compound; symmetry; method; absorption of a small sphere in water (400 to 700 nm) [μm²/μm³]; absorption of a small sphere in water (700 to 1350 nm) [μm²/μm³]
Ag-Au-Sn compound Ag6Au5Sn; Immm, No. 71; DFT (r2SCAN); 27; 1.9
TaB; Cmcm; DFT (r2SCAN); 15; 4.6